When the (V_O–Al_La) defect complex in A-type La₂O₃ (charge +2, at three O sites (6-, 4- and 4-coordinated), C1) is calculated with RPBE at r²SCAN's lattice, the interatomic distance d_Al–O from the defect Al, averaged over 4 adjacent O atoms is 1.825 Å.